Ni3Co2 (space group Cmmm) by AM05 => density of states within about 0.2 eV of the Fermi level 1.301 states/eV per atom, spin polarisation near the Fermi level -74.92 %, largest spin moment on one atom 1.689 μB
Pd3Rh (space group No. 47) by PBEsol+SOC (remark: doubtful) => density of states within about 0.2 eV of the Fermi level 1.868 states/eV per atom, largest spin moment on one atom 0.360 μB
Ga2Zn4Y (space group No. 65), at 5 GPa by MS1 => density of states within about 0.2 eV of the Fermi level 0.265 states/eV per atom
SnNiAuAg (space group No. 156), at 2.5 GPa by HSE06 => density of states within about 0.2 eV of the Fermi level 0.260 states/eV per atom, mean Fermi velocity 5.794 10⁵ m/s
ZrHf2N (space group No. 65) by HSE12s => density of states within about 0.2 eV of the Fermi level 0.341 states/eV per atom, mean Fermi velocity 4.833 10⁵ m/s, shear modulus (Hill average) 84.26 GPa, Young's modulus (Hill average) 212.4 GPa, Poisson's ratio (Hill average) 0.260, longitudinal speed of sound in a polycrystal 4.901 km/s
Sn4InBa (space group No. 71) by SCAN+rVV10 => density of states within about 0.2 eV of the Fermi level 0.381 states/eV per atom
CoCu3Ni4 (space group P4/mmm), on the lattice of CoPt3Ni4 by PBEsol => density of states within about 0.2 eV of the Fermi level 1.250 states/eV per atom, spin polarisation near the Fermi level -59.43 %, largest spin moment on one atom 1.942 μB
WNbTi2C3 (space group No. 8), +2.4% biaxial strain in the (001) plane by LDA (remark: doubtful: the average over energy may be far from the value at the Fermi level itself, and can even change the other way) => density of states within about 0.2 eV of the Fermi level 0.414 states/eV per atom